crystal; space group; theory; E_form [eV per atom]
Rb2PtAs2; Pnma; r²SCAN; -0.61